Within rev-vdW-DF2, the band of the Si-O stretch of O bonded to three Hf and Si (mixed with the bend of OH bonded to two Hf; 2 modes per cell) at the reacting site after the step O-H* + Si2Cl6 → O-Si(SiCl3)Cl2* + HCl (SiCl3 = trichlorosilyl) on hydroxylated monoclinic HfO2(-111) slab carrying 2.3 bridging and 2.3 terminal OH groups per square nanometer (1.3 nm² cell) (remark: the product may have lower forms) is found to have a mean length of the stretching bonds of 1.788 Å. The band of the O-H stretch of OH bonded to Hf and Si (one mode per cell) at the reacting site before the step Hf-O-H* + InMe3 → Hf-O-InMe2* + CH4 (earlier: HfCl4 binds at O-H and loses Cl as HCl, then H2O replaces the grafted group's Cl with OH, releasing HCl (three times)) on SiO2(101) (α-cristobalite, 4.9 single silanols/nm²) (1.6 nm² cell) was studied in r2SCAN+rVV10, where its mean length of the stretching bonds equals 0.969 Å and its Cartesian force constant between the bond's two atoms (along the bond) equals 46.2 eV/Å². Within DFT (PBEsol), the band of the C-C stretch of CH bonded to two C and Mo (mixed with the bend of CH bonded to two C and Mo; bend of CH bonded to two C and two Mo; the 2nd highest in wavenumber of 3 such; 2 modes per cell) at the reacting site after the step aniline → NHPh* + H* (aniline dissociates at a bond to H) on Mo(110) with no preadsorbed species (1.1 nm² cell) (remark: the product may have lower forms) is found to have a mean length of the stretching bonds of 1.451 Å. Within DFT (PBEsol), the band of the antisymmetric N-H stretch of weakly hydrogen-bonded NH2 bonded to Hf and Si (one mode per cell) at the reacting site before the step N-HfCl2(NH2)* + NH3 → N-HfCl(NH2)2* + HCl (earlier: HfCl4 binds at N-H and loses Cl as HCl, then NH3 replaces the grafted group's Cl with NH2, releasing HCl) on β-Si3N4(0001) covered with NH2 (6.0 nm⁻²) and NH (6.0 nm⁻²) (1.5 nm² cell) is found to have a mean length of the stretching bonds of 1.023 Å.